Computed values

[r²SCAN+rVV10//rev-vdW-DF2] SiI2* dissociation to SiI* + I* over Si-terminated HfSi(210) (lattice constants b < c < a) (remark: not checked against measurements): ΔEr (each adsorbed species calculated separately) = -0.08 eV
[r2SCAN meta-GGA] amorphous InGaO_x (In/Ga = 1/2), O atom (neighbours Ga at 1.78 Å (which has 4 O), In at 1.97 Å (4 O); 2.92 Å from the defect) at an O vacancy (charge 0; the missing O was bonded to 2 In and 1 Ga; nearest metals In at 1.8 Å, Ga at 1.8 Å, In at 2.5 Å, Ga at 3.6 Å and Ga at 3.6 Å) (remark: not checked against measurements; a learned potential made the glass; with the core hole its sign may differ): initial-state O 1s core-level binding energy shift relative to the O average in the defect-free film = -0.47 eV, initial-state O 1s core-level binding energy shift relative to the same atom in the defect-free structure = 0.49 eV
[r2SCAN meta-GGA] amorphous InZnO_x (In/Zn = 2/1), O atom (bonded to 4 In; 3.46 Å from the defect) (the lower in coupling of 2 such) at an O vacancy (charge 0; the missing O was bonded to 2 In and 1 Zn; nearest metals In at 1.5 Å, In at 1.9 Å, Zn at 2.1 Å, Zn at 3.6 Å and In at 3.6 Å) (remark: such values missed their lab check; a learned potential made the glass; includes a lasting rearrangement of the glass): ¹⁷O quadrupole coupling C_Q (eQV_zz/h) = -2.81 MHz, quadrupolar asymmetry = 0.47
[LAK on r²SCAN geometries] a-InGaZnO (In:Ga:Zn = 1:4:1), O atom (bonded to 3 Ga; 2.75 Å from the defect) at an O vacancy (charge +2; the missing O was bonded to 2 Ga and 1 Zn; nearest metals Ga at 2.2 Å, Zn at 2.5 Å, Ga at 2.9 Å, Ga at 3.0 Å and Ga at 3.2 Å) (remark: such values missed their lab check; a learned potential made the glass; includes a lasting rearrangement of the glass): ¹⁷O quadrupole coupling C_Q (eQV_zz/h) = 5.71 MHz
[r2SCAN meta-GGA] tantalum(III) nitride (space group P-6m2), Sb hopping between interstitial positions: QTAIM charge of Sb in the ground-state configuration = -0.35 e, magnetic moment of the antimony atom in the minimum-energy configuration = 0.06 Bohr magnetons, relaxation volume in the lowest-energy state = 31.0 Å³, shortest Sb-N distance in the lowest-energy state = 2.12 Å, shortest Sb-Ta distance in the lowest-energy state = 2.44 Å
[HSE06 hybrid DFT] rutile tin(IV) oxide (space group P4_2/mnm), In-Ga pair (In_Sn–Ga_Sn), charge -1, spin 1/2, about Cs symmetry, nucleus: Sn with 6 O at 2.06 to 2.08 Å, 4.79 Å from the atom with the most spin, mean of 2 alike (remark: the isotropic part lacks core polarization): smallest-magnitude ¹¹⁹Sn A-tensor principal component = 9.17 MHz, intermediate-magnitude principal value of the ¹¹⁹Sn hyperfine tensor = 11.5 MHz, largest-magnitude principal value of the ¹¹⁹Sn hyperfine tensor = 11.5 MHz
[PBE0-D3(BJ)/SMD//B3LYP-D4] water attack on the SiN_x model cluster SiF3-NHSiH3 in the aqueous phase with rupture of the Si–N bond, 1 M etchant, no further explicit water, associative path (remark: this method missed its lab check; ωB97M-V's Si-N barriers are far below those from measured etch rates): ΔG‡(25 °C, largest rise from reactants or any earlier minimum) = 98.0 kJ mol⁻¹, log10(k_Eyring/s⁻¹) per bond at 25 °C in pure water = -4.4
[LAK on r²SCAN geometries] amorphous In-Ga-Zn oxide (In:Ga:Zn = 2:1:3), H atom (of a hydroxyl; nearest O at 0.988 and 2.54 Å; its O has Zn at 2.05 Å (which has 4 O), In at 2.16 Å (5 O), In at 2.51 Å (6 O); H at 1.59 Å) at two interstitial H from a split H2 (charge 0; as one H on metal and a hydroxyl; the metals nearest to either H are Zn at 1.7 Å, Zn at 1.8 Å, Zn at 2.2 Å, In at 2.6 Å and In at 2.8 Å) (remark: such values missed their lab check, which had only other elements; a learned potential made the glass): nuclear quadrupole coupling constant C_Q of ²H = 0.229 MHz, quadrupolar asymmetry = 0.07
[r2SCAN meta-GGA] corundum (aluminum(III) oxide), Y-Ge pair (Y_Al–Ge_Al), defect charge of +1: mean Bader charge per atom for 3 O atoms lying 1.5 Å from the defect center = -1.53 e, mean Bader charge per atom for 3 O atoms lying 2.8 Å from the defect center = -1.60 e, mean Bader charge per atom for 2 Al atoms lying 2.9 Å from the defect center = 2.52 e, mean Bader charge per atom for 3 O atoms lying 2.9 Å from the defect center = -1.54 e, mean Bader charge per atom for 3 Al atoms lying 3.0 Å from the defect center = 2.52 e, mean Bader charge per atom for 2 O atoms lying 4.3 Å from the defect center = -1.68 e
[r2SCAN meta-GGA] nitrogen on the oxygen site with added hydrogen near the interface of a-HfO2 on a-In3GaZn2O8, 0.5 Å deep in a-In3GaZn2O8, measured from interface 1 (remark: one site in one model; includes a wider rearrangement of the stack; the passivant doesn't stay bonded at the defect; not checked against measurements): binding energy (positive if bound) relative to interstitial H 6.3 Å into the amorphous In3GaZn2O8, Fermi level at the VBM of amorphous In3GaZn2O8 = -0.42 eV
[binary-encounter-Bethe (BEB) theory on Hartree-Fock orbitals with an ωB97M-V threshold] gaseous BiMe, name: methylbismuth (remark: this method missed its lab check): maximum total electron-impact ionization cross section = 8.90 Å²
[PBEsol on HSE06 geometries] low quartz (silicon(IV) oxide), Zr-Sn pair (Zr_Si–Sn_Si), charge +1, spin 1/2, about C1 symmetry, nucleus: Sn with 4 O at 1.90 to 2.01 Å, part of the defect, 2.01 Å from the atom with the most spin (remark: the isotropic part lacks core polarization): isotropic ¹¹⁹Sn hyperfine coupling constant A_iso = 438 MHz, anisotropic ¹¹⁹Sn hyperfine coupling constant b (A∥ = a + 2b) = 9.81 MHz
[r²SCAN+rVV10//rev-vdW-DF2] reaction AlH(CH3)2* → Al(CH3)2* + H* on Al-terminated θ-CuAl2(001) precovered with 2.2 hfac per nm², 1.83 nm² cell, hfac: hexafluoroacetylacetonate (remark: the same calculation in rev-vdW-DF2 missed its lab check on clean surfaces' barriers; the layer rearranges into a lower form than its reference; the layer has a lower arrangement that the search missed; counts from the reactant's rearranged layer; the search may have missed a lower arrangement of the layer): Ea from the adsorbed reactant = 0.62 eV, Ea,rev (from separately adsorbed products) = 0.53 eV
[r²SCAN on HSE06 geometries] β-trisilicon tetranitride, Tc incorporated on the Si sublattice, charge -2, spin 1/2, about C1 symmetry, nucleus: N with 2 Si at 1.64 Å and 1 Tc at 2.05 Å, 2.05 Å from the atom with the most spin (remark: the sign means little, as η is near 1): e²Qq/h (¹⁴N) = -1.05 MHz
[DFT (PBEsol)] Mn5 cluster adsorbed on monolayer WS2, most stable cluster geometry obtained, surface reaction not included (remark: the same calculation in r2SCAN+rVV10 missed its lab check): Eb = [n E_adatom/slab − E_cluster/slab − (n − 1) E_slab]/n = 1.07 eV, reaction energy for cluster(N) → cluster(N−1) + isolated adatom, all adsorbed = 1.74 eV
[HSE06 hybrid DFT] zinc-blende GaP (space group F-43m), Li on Ga's site, charge -1, spin 1/2, about C3v symmetry, nucleus: Ga with 4 P at 2.33 to 2.38 Å, 6.01 Å from the atom with the most spin, mean of 3 alike: Voronoi spin population of the atom = 0.009 electrons, Np↑ − Np↓ in the atom's PAW sphere = 0.008 electrons, d-orbital spin population in the atom's PAW sphere = 0.002 electrons